{"formula": "Cr4GeS8", "sg": "#216", "xc": "r2SCAN", "magnetic moment [μB/atom]": 0.0}
{"formula": "As2ClMn2Rb3", "sg": "#107", "xc": "r²SCAN+rVV10", "magnetic moment [μB/atom]": 0.0}